Computed values

monoclinic Mg2CdGe3O6 [Cm, no. 8], under an applied pressure of 6 GPa
functional: PBEsol
calculated band-gap energy: 0.98 eV

trigonal Al3SbAs2 [P3m1, no. 156]
functional: PBE
calculated band-gap energy: 0.58 eV

rhombohedral Al4HfZrC5 [R3m, no. 160], +0.75% uniaxial strain parallel to [11-20]
functional: PBE
calculated band-gap energy: 0.00 eV

Mo3IrO8 [R-3]
functional: PBE
calculated band-gap energy: 0.00 eV

rhombohedral ordered Sn0.5Ge0.5 [R-3m, no. 166], ε_biax = +3% in the (0001) plane, all other strains zero
functional: PBE
calculated band-gap energy: 0.00 eV

monoclinic Y2Al3BN6 [Cm, no. 8]
functional: PBE0
calculated band-gap energy: 4.00 eV

monoclinic ordered InSe0.5S0.5 [Pm, no. 6], (001) in-plane biaxial strain of +1.2%
functional: HSE06@PBE
calculated band-gap energy: 0.91 eV

β-Si3N4 [P6_3/m, no. 176], +1.5% uniaxial strain parallel to [0001]
functional: PBE
calculated band-gap energy: 3.92 eV
experiment: unstrained Si3N4 (amorphous): band gap 5.0 eV (stoichiometric)